[r2SCAN+D3(BJ)] dehydroxylated pyrophyllite (Al2Si4O11) in P-1: longest center-to-vertex distance in the Si coordination polyhedron = 1.635 angstrom
[r2SCAN meta-GGA] CoInSi in P21/m, +3% biaxial strain in the (010) plane: longest center-to-vertex distance in the Si coordination polyhedron = 2.527 angstrom, εzz (z normal to the (010) plane) = -2.858 %
[r2SCAN meta-GGA] Ge5Si3 in Pm, ε_biax = +1.2% in the (001) plane: longest center-to-vertex distance in the Si coordination polyhedron = 2.442 angstrom, εzz (z normal to the (001) plane) = -0.451 %
[DFT (PBEsol)] SiC in Imm2, ε_biax = +2.25% in the (010) plane: longest center-to-vertex distance in the Si coordination polyhedron = 1.962 angstrom, εzz (z normal to the (010) plane) = -0.781 %
[HSE06+D3] HP1-SiS2, under an applied pressure of 2 GPa: longest center-to-vertex distance in the Si coordination polyhedron = 2.123 angstrom, volumetric strain = -10.34 %
[HSE06 hybrid DFT] Sn3Si2Ge in Imm2, ε_biax = -0.5% in the (001) plane: longest center-to-vertex distance in the Si coordination polyhedron = 2.604 angstrom, εzz (z normal to the (001) plane) = 0.423 %
[r2SCAN meta-GGA] Si2CN4 in Aea2, ε_biax = -0.5% in the (001) plane: longest center-to-vertex distance in the Si coordination polyhedron = 1.724 angstrom, εzz (z normal to the (001) plane) = 0.168 %
[r2SCAN meta-GGA] TiSi3C4 in Amm2, uniaxially strained by +2.25% along [010]: longest center-to-vertex distance in the Si coordination polyhedron = 1.957 angstrom, mean transverse strain ε_trans = -0.574 %